First-principles data

Within MACE-MPA-0 (machine-learned potential), a Ti2TaW2Mo4(001) slab in #12 (d_slab = 13.4 Å) is found to have a surface energy of 2.67 J/m².
Within BEEF-vdW, a PdAuIn2(10-10) slab in #164 (d_slab = 14.5 Å) (remark: doubtful: it includes the strain energy of another functional's geometry) is found to have a surface energy of 0.66 J/m².
Within PET-OMat-S (machine-learned potential), a Pb2CdSe3(10-10) slab in #164 (d_slab = 10.9 Å) is found to have a surface energy of 0.31 J/m².
a SrH2PbO2Br2(010) slab in #8 (d_slab = 10.1 Å) was studied in DFT-HSE06, where its surface energy equals 0.38 J/m².
Within WC, a Co3PdNi3(100) slab in #107 (d_slab = 5.0 Å) (remark: doubtful: it includes the strain energy of another functional's geometry) is found to have a surface energy of 2.62 J/m².
Within DFT-r2SCAN, the (110) surface of Pb3Sn2SeTe4 in I4/mmm (9.5 Å film) is found to have a surface energy of 0.24 J/m².
Within DFT-PBEsol, a Ni2SeTe2(001) slab in #2 (d_slab = 19.9 Å) is found to have a surface energy of 0.30 J/m².
a RbIF(001) slab in #139 (d_slab = 10.3 Å) was studied in DFT (LDA) (remark: doubtful: it includes the strain energy of another functional's geometry), where its surface energy equals 1.17 J/m².
an Ag3Al5(110) slab in #123 (d_slab = 4.0 Å) was studied in DFT-PBEsol, where its surface energy equals 1.16 J/m².
Within DFT-PBEsol, an iridium monoboride(11-20) slab in #187 (d_slab = 10.6 Å) is found to have a surface energy of 2.55 J/m².
The (11-20) surface of Ta3TiC2Sn2 in P3m1 (6.4 Å film) was studied in DFT-r2SCAN, where its surface energy equals 2.07 J/m².
The (100) surface of YTe2 in P4/nmm (11.0 Å film) was studied in PET-OMAD-S (machine-learned potential), where its surface energy equals 0.48 J/m².
Within MACE-MPA-0 (machine-learned potential), a HfTa2Al2(100) slab in #127 (d_slab = 10.7 Å) is found to have a surface energy of 2.18 J/m².
Within DFT-HSE06, an Ag3Cu2(110) slab in #139 (d_slab = 7.9 Å) (remark: doubtful: it includes the strain energy of another functional's geometry) is found to have a surface energy of 0.96 J/m².
a Ti3CN2(110) slab in #63 (d_slab = 8.0 Å) was studied in DFT-PBEsol, where its surface energy equals 2.33 J/m².
Within DFT-PBEsol, the (100) surface of Mg3PdIn in C2/m (10.2 Å film) is found to have a surface energy of 0.76 J/m².
Within r2SCAN+rVV10, a KNaCdSnS4(100) slab in #82 (d_slab = 10.5 Å) is found to have a surface energy of 0.47 J/m².
The (001) surface of Sr4RhPt in C2/c (11.1 Å film) was studied in DFT-PBEsol, where its surface energy equals 0.67 J/m².
Within PET-OMat-S (machine-learned potential), a Mn2Fe5Co(11-20) slab in #160 (d_slab = 4.8 Å) is found to have a surface energy of 2.63 J/m².
a ZrNi2Si2(100) slab in #129 (d_slab = 7.6 Å) was studied in WC (remark: doubtful: it includes the strain energy of another functional's geometry), where its surface energy equals 2.13 J/m².
Within DFT-r2SCAN, a Sr2Pt2In(010) slab in #15 (d_slab = 11.9 Å) is found to have a surface energy of 1.00 J/m².
Within MS-PBEl, a BaCu4As2(10-10) slab in #166 (d_slab = 6.0 Å) (remark: doubtful: it includes the strain energy of another functional's geometry) is found to have a surface energy of 0.73 J/m².
a Sr2NiCu(11-20) slab in #160 (d_slab = 4.2 Å) was studied in DFT-PBEsol, where its surface energy equals 0.74 J/m².
a MgZn2Te3(110) slab in #20 (d_slab = 5.9 Å) was studied in SevenNet-0 (machine-learned potential), where its surface energy equals 0.25 J/m².
Within vdW-DF-cx, a Rb2NaRhBr6(10-10) slab in #164 (d_slab = 12.7 Å) (remark: doubtful: it includes the strain energy of another functional's geometry) is found to have a surface energy of 0.20 J/m².
an Ag4Sn2Se5(10-11) slab in #166 (d_slab = 7.2 Å) was studied in BLYP (remark: doubtful: it includes the strain energy of another functional's geometry), where its surface energy equals 0.06 J/m².
Within PET-OMat-S (machine-learned potential), the (010) surface of VW2Si6 in Immm (11.7 Å film) is found to have a surface energy of 2.25 J/m².
Within DFT-HSE06, a Nb2AuC(11-20) slab in #160 (d_slab = 4.7 Å) (remark: doubtful: it includes the strain energy of another functional's geometry) is found to have a surface energy of 2.30 J/m².
Within DFT-PBEsol, a Zr3ZnIn2(110) slab in #123 (d_slab = 8.7 Å) is found to have a surface energy of 1.52 J/m².
Within DFT-r2SCAN, an Y8IrZn2(110) slab in #12 (d_slab = 4.8 Å) is found to have a surface energy of 1.00 J/m².
a Ba2Cu3Se2O2(100) slab in #139 (d_slab = 8.0 Å) was studied in DFT-PBEsol, where its surface energy equals 0.69 J/m².
Within PET-OMAD-S (machine-learned potential), the (110) surface of Zr5In3 in Fmmm (10.2 Å film) is found to have a surface energy of 1.43 J/m².